DFT results

When an O vacancy with 2 H atoms added near the interface between Al2O3 and GaN(0001) (1.1 Å into amorphous Al2O3 from interface 1 (Ga face, (0001), of GaN)) is calculated with r2SCAN (remark: one site in one model; includes a wider rearrangement of the stack; a lower structure may be missing; not checked against measurements), the passivation reaction energy relative to H2 molecules, with the Fermi level at GaN midgap (negative if exothermic) is -0.45 eV.
We ran RPBE on r2SCAN geometries on dissolved Hf in CoSi2 (space group Fm-3m) (rich limits set by the pure elements or spontaneous vacancies, ignoring other compounds) (remark: the same calculation in r2SCAN missed its lab check; this route is in doubt) and found that its equilibrium activation energy Q for diffusion via Co vacancies in the Co-rich limit, measured from its lowest-energy site is 6.52 eV and its equilibrium activation energy for diffusion by the Co vacancy mechanism, relative to its most stable site (Si-rich limit) is 3.43 eV.